{"compound": "a-In–Ga–Zn–O with cation ratio In:Ga:Zn = 3:1:1", "system": "H atom (neighbours In at 1.70 Å (which has 3 O); nearest O at 2.33 and 2.49 Å; H at 2.29 Å) at an O vacancy holding two H (charge 0; as two H on metals; the missing O was bonded to 3 In and 1 Ga; nearest metals Ga at 1.8 Å, In at 2.3 Å, In at 2.7 Å, In at 2.7 Å and In at 3.4 Å)", "method": "DFT-r2SCAN", "remark": "such values missed their lab check, which had only other elements; a learned potential made the glass", "²H quadrupole coupling constant C_Q [MHz]": 0.073, "electric field gradient asymmetry parameter": 0.10}